Simulation summary

At the r²SCAN+U level, K5Pu3O12 in No. 189 shows a number of 3p electrons per potassium atom in filled states of 6.0, an EF-referenced center of mass of the occupied K 3p partial DOS of -12.82 eV, a number of 6d electrons per plutonium atom in filled states of 1.6, an EF-referenced center of mass of the occupied Pu 6d partial DOS of -4.27 eV, a number of 5f electrons per plutonium atom in filled states of 4.7 and an EF-referenced center of mass of the occupied Pu 5f partial DOS of -2.87 eV.

At the r²SCAN+rVV10 level, C13H12FNO4 in No. 2 shows a number of 2p electrons per carbon atom in filled states of 2.6, an occupied C 2p band centre relative to the VBM of -5.24 eV, a number of 1s electrons per hydrogen atom in filled states of 0.6, an occupied H 1s band centre relative to the VBM of -5.51 eV, a number of 2p electrons per oxygen atom in filled states of 4.5 and an occupied O 2p band centre relative to the VBM of -4.12 eV.

At the r2SCAN level, Ba3WO5Br2 in No. 63 shows a number of 4p electrons per bromine atom in filled states of 5.8 and an occupied Br 4p band centre relative to the VBM of -1.44 eV.

According to r²SCAN+rVV10, C20H24N2O14Rb2 in P-1 has a number of 2p electrons per nitrogen atom in filled states of 3.4, an occupied N 2p band centre relative to the VBM of -5.55 eV, a number of 1s electrons per hydrogen atom in filled states of 0.5 and an occupied H 1s band centre relative to the VBM of -5.54 eV.

According to r2SCAN, La2CoPtC in No. 123 has a number of 5d electrons per lanthanum atom in filled states of 2.0, an EF-referenced center of mass of the occupied La 5d partial DOS of -2.72 eV, a number of 4f electrons per lanthanum atom in filled states of 0.2, an EF-referenced center of mass of the occupied La 4f partial DOS of -2.18 eV, a number of 3d electrons per cobalt atom in filled states of 7.7 and an EF-referenced center of mass of the occupied Co 3d partial DOS of -2.26 eV.

At the r2SCAN level, BaSr3Ni in No. 221 shows a number of 5p electrons per barium atom in filled states of 6.0, an EF-referenced center of mass of the occupied Ba 5p partial DOS of -14.93 eV, a number of 3d electrons per nickel atom in filled states of 9.2 and an EF-referenced center of mass of the occupied Ni 3d partial DOS of -1.30 eV.

At the r2SCAN level, Au3In2Ga2 in No. 12 shows a number of 5d electrons per gold atom in filled states of 9.6, an EF-referenced center of mass of the occupied Au 5d partial DOS of -5.23 eV, a number of 5s electrons per indium atom in filled states of 1.4, an EF-referenced center of mass of the occupied In 5s partial DOS of -5.25 eV, a number of 5p electrons per indium atom in filled states of 1.9 and an EF-referenced center of mass of the occupied In 5p partial DOS of -3.86 eV.

According to r²SCAN+rVV10, HgGaAlSe2S2 in No. 5 has a number of 5d electrons per mercury atom in filled states of 9.9, an occupied Hg 5d band centre relative to the VBM of -6.15 eV, a number of 4s electrons per gallium atom in filled states of 1.0, an occupied Ga 4s band centre relative to the VBM of -7.26 eV, a number of 4p electrons per gallium atom in filled states of 1.7 and a number of 3p electrons per aluminum atom in filled states of 1.7.